Simulation summary

According to DD-PBE0 on HSE06 geometries, substitutional sulfur next to a carbon interstitial in c-Si (charge +1, spin 1/2, about Cs symmetry, nucleus: Si with 4 Si at 2.34 to 2.36 Å, 3.37 Å from the atom with the most spin, mean of 2 alike) (remark: the isotropic part lacks core polarization) has an A_iso(²⁹Si) of -14.1 MHz and a ²⁹Si anisotropic HFCC A_aniso (A∥ = A_iso + 2A_aniso) of -4.86 MHz.
According to PBEsol on HSE06 geometries, a gallium-on-silicon substitution in beta-Si₃N₄ (charge 0, spin 1/2, about Cs symmetry, nucleus: Si with 4 N at 1.72 to 1.77 Å, 1.77 Å from the atom with the most spin, mean of 2 alike) (remark: the isotropic part lacks core polarization) has an A_iso(²⁹Si) of 16.3 MHz and a ²⁹Si anisotropic HFCC A_aniso (A∥ = A_iso + 2A_aniso) of 0.23 MHz.
At the HSE level, an indium-on-silicon substitution in 4H-SiC in P6₃mc (4H polytype, charge 0, spin 1/2, on the hexagonal site of Si, about C1 symmetry, nucleus: Si with 4 C at 1.86 to 1.89 Å, 5.01 Å from the atom with the most spin) (remark: rough, as it's sensitive to the k-mesh; the isotropic part lacks core polarization) shows an A_iso(²⁹Si) of 19.5 MHz and a ²⁹Si anisotropic HFCC A_aniso (A∥ = A_iso + 2A_aniso) of -2.83 MHz.
According to HSE, As on Si's site next to interstitial F in alpha-quartz SiO2 in P3221 (charge +1, spin 1/2, about C1 symmetry, nucleus: Si with 4 O at 1.60 to 1.65 Å, 2.57 Å from the atom with the most spin) (remark: the isotropic part lacks core polarization) has an A_iso(²⁹Si) of 13.8 MHz and a ²⁹Si anisotropic HFCC A_aniso (A∥ = A_iso + 2A_aniso) of -0.77 MHz.